* CuMg3Y2(10-10) slab (P6_3/mmc, #194), 5.1 Å thin film: r²SCAN+SOC (remark: doubtful: it includes the strain energy of another functional's geometry) γ_surf 0.98 J/m²
* RhSb2(001) slab (P2_1/c, #14), 9.0 Å thin film: r2SCAN meta-GGA work function φ 4.63 eV
* Al2NbO8Ta (Cm, #8): B3LYP computed bandgap energy 5.53 eV
* Pb2SSe(001) slab (I4_1/amd, #141), 9.0 Å thin film: r²SCAN+rVV10 valence band maximum below the vacuum level 4.50 eV